| Formula | Symmetry | System | Method | Remark | Result |
|---|---|---|---|---|---|
| polar Pca21 HfO2 containing 6.25 La atoms per 100 cation sites and 1.56 compensating vacancies per 100 O sites (dopants successively filling adjacent cation sheets normal to [001]) | - | Hf30La2O63 cell relaxed to zero stress, spatially uniform P reversal passing through the tetragonal configuration | r2SCAN+rVV10 | this method missed its lab check; the tetragonal structure is distorted; real films switch at far lower fields | intrinsic coercive field from the path's steepest slope (forward) 20.8 MV/cm; intrinsic coercive field from the path's steepest slope (backward) 9.1 MV/cm |
| zincblende Si0.5Ge0.5 | No. 216 | V_Si-B_Si pair, an ordered alloy, charge -1, spin 1, about Cs symmetry, nucleus: Ge with 3 Si at 2.42 Å, with the most spin | HSE06 hybrid DFT | the isotropic part lacks core polarization | isotropic ⁷³Ge hyperfine coupling a -110 MHz; axial ⁷³Ge hyperfine coupling b (A∥ = a + 2b) -7.37 MHz |